crystal	symmetry	functional	energy of formation [eV per atom]
PbZrN₂	R-3m	RPA@r2SCAN	-0.67